First-principles data

We ran DFT-PBEsol on bcc Hf and found that its calculated density is 13.97 g/cm^3, its average nearest-neighbor distance is 3.020 Å, its unit-cell parameter a is 3.487 Å and its average distance from the Hf site to its 8 nearest neighbors is 3.020 Å. Experimentally, it has a density of 12.61 g/cm³ (bcc, 2273 K) and a = 3.61 Å (β, bcc, above 1995 C).

We ran AM05 on K2NiCl4 (space group I4/mmm) (remark: doubtful) and found that its E_f is -1.41 eV per atom.

We ran DFT-PBEsol on Ba2LaTaO6 (space group R-3) (-0.5% biaxial strain in the (11-20) plane) and found that its average volume per atom is 15.8 Å^3/atom.

When YAuPd4 (space group F-43m) is calculated with DFT-PBEsol, the G_H is 64.60 GPa, the aggregate Young's modulus Y (VRH) is 170.7 GPa, the C11 is 231.1 GPa, the C12 is 123.3 GPa, the C44 is 72.90 GPa and the Voigt-Reuss-Hill Poisson ratio ν_VRH is 0.321.